Simulation summary

| Crystal | System | Functional | Remark | Initial-state O 1s binding-energy shift (relative to its element's mean in the defect-free film) [eV] | Initial-state O 1s binding-energy shift (relative to the same atom without the defect) [eV] |
|---|---|---|---|---|---|
| amorphous In-Ga-O with In:Ga = 1:5 | O atom (bonded to 1 In and 2 Ga; 3.17 Å from the defect) at an O vacancy holding two H (charge 0; as two H on metals; the missing O was bonded to 1 In and 2 Ga; nearest metals Ga at 2.0 Å, In at 2.0 Å, Ga at 2.4 Å, Ga at 3.0 Å and Ga at 3.2 Å) | r²SCAN | not checked against measurements; a learned potential made the glass; with the core hole its sign may differ | 0.08 | 0.26 |
| amorphous InGaZnO4 quenched at 3 K/ps | O atom (bonded to 2 In and 2 Ga; 2.73 Å from the defect) at an O vacancy holding one H (charge -1; as H on metal; the missing O was bonded to 3 Ga; nearest metals Ga at 1.7 Å, Ga at 2.0 Å, Ga at 2.2 Å, Ga at 3.0 Å and Zn at 3.3 Å) | r²SCAN | not checked against measurements; a learned potential made the glass; metals trap two of the electrons, and in HSE06 such forms are almost never as stable as charge +1; without the cell's charged background, about 0.2 eV higher per unit of positive charge; with the core hole its sign may differ | -0.24 | 0.23 |
| amorphous In-Ga-O with In:Ga = 1:2 | O atom (bonded to 1 In and 2 Ga; 2.67 Å from the defect) at an O vacancy holding one H (charge -1; as H on metal; the missing O was bonded to 3 Ga; nearest metals Ga at 1.6 Å, Ga at 2.1 Å, Ga at 2.9 Å, In at 3.1 Å and In at 3.4 Å) | r²SCAN | not checked against measurements; a learned potential made the glass; metals trap two of the electrons, and in HSE06 such forms are almost never as stable as charge +1; includes a lasting rearrangement of the glass; without the cell's charged background, about 0.2 eV higher per unit of positive charge; with the core hole its sign may differ | -0.27 | -0.23 |
| amorphous 1:2:1 indium-gallium-zinc oxide | O atom (bonded to 3 Ga and 1 Zn; to 2 Ga and 1 Zn without the defect; 3.84 Å from the defect) at interstitial H (charge +1; as a hydroxyl; nearest metals Ga at 2.5 Å, Ga at 2.5 Å, Zn at 2.9 Å, In at 3.0 Å and In at 3.9 Å) | r²SCAN | not checked against measurements; a learned potential made the glass; without the cell's charged background, about 0.2 eV higher per unit of positive charge; with the core hole its sign may differ | -0.17 | 0.12 |
| amorphous Ga-Zn-O with Ga:Zn = 5:1 | O atom (neighbours Ga at 1.83 Å (which has 5 O), Ga at 1.90 Å (4 O), Zn at 1.99 Å (4 O); 1.79 Å from the defect) at an O vacancy with one H 3.9 Å away (charge -1; as H on metal; the missing O was bonded to 2 Ga and 2 Zn; the metals nearest to the vacant site are Ga at 1.4 Å, Ga at 1.7 Å, Ga at 2.1 Å, Ga at 3.0 Å and Ga at 3.6 Å) | r²SCAN | not checked against measurements; a learned potential made the glass; metals trap two of the electrons; without the cell's charged background, about 0.2 eV higher per unit of positive charge; with the core hole its sign may differ | -0.95 | -1.05 |
| amorphous 5:1:3 indium-gallium-zinc oxide | O atom (bonded to 3 In and 1 Zn; 3.70 Å from the defect) at an O vacancy holding one H (charge -1; as H on metal; the missing O was bonded to 4 In; nearest metals In at 1.8 Å, In at 1.9 Å, In at 2.1 Å, In at 2.8 Å and Ga at 3.7 Å) | r²SCAN | not checked against measurements; a learned potential made the glass; it may ionize in a larger cell; metals trap two of the electrons, and in HSE06 such forms are almost never as stable as charge +1; without the cell's charged background, about 0.2 eV higher per unit of positive charge; with the core hole its sign may differ | -0.05 | -0.06 |
| amorphous 2:1:3 indium-gallium-zinc oxide | O atom (bonded to 1 In and 2 Ga; 3.00 Å from the defect) at an O vacancy holding one H (charge -1; as H on metal; the missing O was bonded to 2 In and 1 Ga; nearest metals Ga at 2.0 Å, In at 2.4 Å, In at 2.4 Å, Zn at 3.1 Å and Ga at 3.1 Å) | r²SCAN | not checked against measurements; a learned potential made the glass; it may ionize in a larger cell; metals trap two of the electrons, and in HSE06 such forms are almost never as stable as charge +1; includes a lasting rearrangement of the glass; without the cell's charged background, about 0.2 eV higher per unit of positive charge; with the core hole its sign may differ | 0.15 | 0.09 |
| amorphous In-Zn oxide (In:Zn = 2:1) | O atom (bonded to 1 In and 3 Zn; 1.97 Å from the defect) at interstitial H (charge +1; as a hydroxyl; nearest metals Zn at 2.4 Å, In at 2.5 Å, In at 2.6 Å, In at 2.7 Å and Zn at 2.8 Å) | r²SCAN | not checked against measurements; a learned potential made the glass; without the cell's charged background, about 0.2 eV higher per unit of positive charge; with the core hole its sign may differ | 0.13 | 0.12 |
| amorphous 2:3:1 indium-gallium-zinc oxide | O atom (bonded to 3 Ga; 2.92 Å from the defect) at an O vacancy holding two H (charge +2; as one H on metal and a hydroxyl; the missing O was bonded to 2 In and 2 Ga; nearest metals Ga at 1.9 Å, Ga at 2.4 Å, In at 2.5 Å, In at 3.0 Å and In at 3.4 Å) | r²SCAN | not checked against measurements; a learned potential made the glass; without the cell's charged background, about 0.2 eV higher per unit of positive charge; with the core hole its sign may differ | 0.87 | 0.34 |
| amorphous 1:3:2 indium-gallium-zinc oxide | O atom (bonded to 1 Ga and 3 Zn; 2.92 Å from the defect) at an O vacancy holding two H (charge 0; as two H on metals; the missing O was bonded to 2 Ga and 2 Zn; nearest metals Zn at 1.9 Å, Ga at 2.0 Å, Ga at 2.1 Å, Zn at 2.4 Å and Zn at 3.4 Å) | r²SCAN | not checked against measurements; a learned potential made the glass; with the core hole its sign may differ | 0.23 | -0.07 |
| amorphous In-Ga oxide (In:Ga = 2:1) | O atom (neighbours Ga at 1.92 Å (which has 4 O), Ga at 2.02 Å (4 O), In at 2.32 Å (6 O), In at 2.41 Å (7 O); 2.63 Å from the defect) at an O vacancy with one H 4.4 Å away (charge +1; as H on metal; the missing O was bonded to 1 In and 2 Ga; the metals nearest to the vacant site are Ga at 2.1 Å, Ga at 2.5 Å, In at 2.7 Å, In at 3.1 Å and Ga at 3.2 Å) | r²SCAN | not checked against measurements; a learned potential made the glass; without the cell's charged background, about 0.2 eV higher per unit of positive charge; with the core hole its sign may differ | 0.35 | 1.19 |
| amorphous Ga-Zn-O with Ga:Zn = 1:2 | O atom (bonded to 1 Ga and 2 Zn; to 2 Ga and 2 Zn without the defect; 3.95 Å from the defect) at interstitial H (charge +1; as a hydroxyl; nearest metals Zn at 2.4 Å, Zn at 2.5 Å, Zn at 2.6 Å, Zn at 3.2 Å and Zn at 3.2 Å) | r²SCAN | not checked against measurements; a learned potential made the glass; without the cell's charged background, about 0.2 eV higher per unit of positive charge; with the core hole its sign may differ | -0.10 | -0.05 |